DFT results

In2BAl2Sb5 in Imm2 by r2SCAN meta-GGA => formation energy -0.04 eV per atom
Pb3STeSe in C2/m by PET-OMat-S (machine-learned potential) => formation energy -0.49 eV per atom
MoIrGe in F-43m by vdW-DF3-opt2 => electronic density of states near the Fermi level (within about 0.2 eV) 0.801 states/eV per atom, average electron speed at the Fermi level 3.477 10⁵ m/s
LaGa3 in Pmmn by PET-OMAD-S (machine-learned potential) (remark: without LO-TO splitting) => maximum zone-center phonon frequency (no LO-TO splitting) 189 cm^-1
SnCd₃SSe₃ in R3m, rhombohedral by r2SCAN meta-GGA => lowest Γ-point phonon frequency excluding acoustic modes (imaginary reported as negative) 47.59 cm^-1
As₄O₂Se₃S in P1, triclinic by PBEsol+D3(BJ) (remark: doubtful: this method may have relaxed the cell to another structure than the given one) => average electron effective mass 0.15 m_0
Tl₂Ga₂Se₃Te in R3m, rhombohedral by MN15-L => calculated bandgap energy 0.32 eV
aluminum monoxycarbide in P-4m2, tetragonal, biaxial ε_∥ = -2%, (001) plane by r2SCAN meta-GGA => lattice strain Δd/d_0 of the (001) planes 2.761 %